Within r2SCAN, Co₇Si (cobalt silicide) (Fm3̄m) is found to have a magnetic moment of 1.44 μB per atom. Within r2SCAN, Ba₆SrMg intermetallic (I4/mmm) is found to have a magnetic moment of 0.00 μB per atom. Within r2SCAN, Ti₄NiGaN₂ (titanium nickel gallium nitride) (P6̄m2) is found to have a magnetic moment of 0.02 μB per atom. Rb₃Y₃NpO₈ (rubidium yttrium neptunium oxide) (R3̄m) was studied in r2SCAN+U, where its magnetic moment equals 0.20 μB per atom. CrAlGe (P3212) was studied in r2SCAN, where its magnetic moment equals 0.00 μB per atom. As measured, CrAlGe (TiSi2 type, Fddd) has a saturation moment per atom of 0.137 μB (5 K, spontaneous moment). Fe₂C₂N₃H₃F₅ (C2/c) was studied in r2SCAN, where its magnetic moment equals 0.00 μB per atom. Mn₃Bi₂Se₂ (manganese bismuth selenide) (C2/m) was studied in r2SCAN, where its magnetic moment equals 1.58 μB per atom. TaFe₅ intermetallic (Cmmm) was studied in r2SCAN, where its magnetic moment equals 1.80 μB per atom.